Calculated properties

1. a-InGaZnO4, O atom (neighbours Zn at 1.90 Å (which has 5 O), In at 2.04 Å (5 O), In at 2.19 Å (6 O)), defect-free quenched configuration #2, spectral broadening 1 eV, measured ZnO peak used as the energy calibration standard: LAK with a full core hole on r2SCAN geometries (remark: not checked against measurements; a learned potential made the glass) O K-edge XAS peak cross-section (1st of 3 peaks) 0.97 Mb, oxygen K-edge photoabsorption cross section at peak 2 of 3 0.58 Mb, O K-edge XANES peak cross-section (peak 3 of 3) 0.68 Mb